LiPaAsN (P4/nmm) by r²SCAN+SOC -> valence spin splitting 0.00 meV, valence spin splitting coefficient α 0.00 eV Å, conduction spin splitting 0.00 meV, conduction spin splitting coefficient α 0.00 eV Å
ordered Ba₀.₂₅Sr₀.₇₅Te (Pm3̄m) by r²SCAN+SOC -> valence spin splitting 0.00 meV, valence spin splitting coefficient α 0.00 eV Å, conduction split off energy 0.009 eV, conduction spin splitting 0.00 meV, conduction spin splitting coefficient α 0.00 eV Å
C₂₈H₂₈O₂P₂ (P1̄) by r²SCAN+SOC -> valence spin splitting 0.00 meV, valence spin splitting coefficient α 0.00 eV Å, conduction spin splitting 0.00 meV, conduction spin splitting coefficient α 0.00 eV Å
TlPdPaSe3 (Cmcm) by r²SCAN+SOC -> valence spin splitting 0.00 meV, valence spin splitting coefficient α 0.00 eV Å, conduction spin splitting 0.00 meV, conduction spin splitting coefficient α 0.00 eV Å
SrP₃ (C2/m) by r²SCAN+SOC -> valence spin splitting 0.00 meV, valence spin splitting coefficient α 0.00 eV Å, conduction spin splitting 0.00 meV, conduction spin splitting coefficient α 0.00 eV Å
ordered MgSe₀.₅S₀.₅ (R3̄m) by r²SCAN+SOC -> valence spin splitting 0.00 meV, valence spin splitting coefficient α 0.00 eV Å, conduction spin splitting 0.00 meV, conduction spin splitting coefficient α 0.00 eV Å
Cs₂LiPS₄ (Fddd) by r²SCAN+SOC -> valence spin splitting 0.00 meV, valence spin splitting coefficient α 0.00 eV Å, conduction spin splitting 0.00 meV, conduction spin splitting coefficient α 0.00 eV Å
CsBiHgCl6 (P312) by r²SCAN+SOC -> valence spin splitting 3 meV, conduction spin splitting 250 meV
C₁₅H₁₂Br₂O₃ (P1̄) by r²SCAN+SOC -> valence spin splitting 0.00 meV, valence spin splitting coefficient α 0.00 eV Å, conduction spin splitting 0.00 meV, conduction spin splitting coefficient α 0.00 eV Å
CoSbP (Pbca) by r²SCAN+SOC -> valence spin splitting 0.00 meV, valence spin splitting coefficient α 0.00 eV Å, conduction spin splitting 0.00 meV, conduction spin splitting coefficient α 0.00 eV Å
Cs₂RbInBi₂ (Ibam) by r²SCAN+SOC -> valence spin splitting 0.00 meV, valence spin splitting coefficient α 0.00 eV Å, conduction spin splitting 0.00 meV, conduction spin splitting coefficient α 0.00 eV Å
C₁₀H₁₈O₂ (P2₁) by r²SCAN+SOC -> valence spin splitting 0.00 meV, conduction spin splitting 0.00 meV